Computed values

When Ce3Pm4YN8 [R-3m, rhombohedral] is calculated with r²SCAN, the nearest neighbours (Ce–N) is 2.50 Å, the nearest neighbours (Y–N) is 2.50 Å and the nearest neighbours (Pm–N) is 2.55 Å. When Na3NbOF6 [P212121, orthorhombic] is calculated with r²SCAN, the nearest neighbours (Nb–O) is 1.75 Å, the nearest neighbours (Nb–F) is 2.02 Å and the nearest neighbours (Na–F) is 2.23 Å. We ran r2SCAN+rVV10 on C6H16Br4CuN2 [P-1, triclinic] and found that its nearest neighbours (N–H) is 1.04 Å, its nearest neighbours (H–C) is 1.09 Å, its nearest neighbours (H–Br) is 2.32 Å and its nearest neighbours (Cu–Br) is 2.38 Å. When Mg2ZnWO6 [R3, rhombohedral] is calculated with r²SCAN, the nearest neighbours (W–O) is 1.84 Å, the nearest neighbours (Zn–O) is 1.92 Å and the nearest neighbours (Mg–O) is 2.04 Å. When ordered MnAs0.5P0.5 [P-6m2, hexagonal] is calculated with r²SCAN, the nearest neighbours (Mn–P) is 2.46 Å and the nearest neighbours (Mn–As) is 2.54 Å. We ran r²SCAN on Li2MgTiO4 [I-4m2, tetragonal] and found that its nearest neighbours (Ti–O) is 1.91 Å, its nearest neighbours (Li–O) is 2.02 Å and its nearest neighbours (Mg–O) is 2.03 Å. We ran r2SCAN+rVV10 on KTl5Br6 [C2/m, monoclinic] and found that its nearest neighbours (K–Br) is 3.24 Å and its nearest neighbours (Tl–Br) is 3.29 Å. We ran r²SCAN on Mg9GaSn2 [P4/mmm, tetragonal] and found that its nearest neighbours (Mg–Ga) is 3.05 Å, its nearest neighbours (Mg–Mg) is 3.05 Å and its nearest neighbours (Mg–Sn) is 3.12 Å. When TbBi2O4Cl [P4/mmm] is calculated with r²SCAN, the nearest neighbours (Bi–O) is 2.23 Å, the nearest neighbours (Tb–O) is 2.38 Å and the nearest neighbours (Bi–Cl) is 3.39 Å. We ran r2SCAN+rVV10 on C16H17NO4S2 [P-1, triclinic] and found that its nearest neighbours (C–H) is 1.08 Å, its nearest neighbours (C–O) is 1.22 Å, its nearest neighbours (C–N) is 1.34 Å, its nearest neighbours (C–C) is 1.36 Å and its nearest neighbours (C–S) is 1.67 Å. When C14H18N2S6 [P-1, triclinic] is calculated with r2SCAN+rVV10, the nearest neighbours (C–H) is 1.09 Å, the nearest neighbours (C–N) is 1.37 Å, the nearest neighbours (C–C) is 1.38 Å and the nearest neighbours (C–S) is 1.64 Å. When KMnCrCl5 [C2/c] is calculated with r2SCAN+U+rVV10, the nearest neighbours (Mn–Cl) is 2.36 Å, the nearest neighbours (Cr–Cl) is 2.38 Å and the nearest neighbours (K–Cl) is 3.08 Å. When Mg2Au3Zn4 [C2/m, monoclinic] is calculated with r²SCAN, the nearest neighbours (Zn–Zn) is 2.67 Å, the nearest neighbours (Au–Zn) is 2.69 Å and the nearest neighbours (Mg–Au) is 2.74 Å. When Ca8Cu3In4N5 [Immm, orthorhombic] is calculated with r²SCAN, the nearest neighbours (Cu–N) is 1.81 Å, the nearest neighbours (Ca–N) is 2.36 Å and the nearest neighbours (In–In) is 3.10 Å. We ran r²SCAN on NaCa2GaF8 [Cmmm, orthorhombic] and found that its nearest neighbours (Ga–F) is 1.89 Å, its nearest neighbours (Na–F) is 2.14 Å and its nearest neighbours (Ca–F) is 2.19 Å. We ran r²SCAN on Pd6PtZn5 [Immm] and found that its nearest neighbours (Pd–Zn) is 2.57 Å and its nearest neighbours (Pt–Zn) is 2.73 Å.